AgPtGa8 (C222) was studied in optB88-vdW (remark: doubtful: it includes the strain energy of another functional's geometry), where its formation energy referenced to the Ccce phases of PtGa4 and AgGa4 equals 8.260 meV per atom.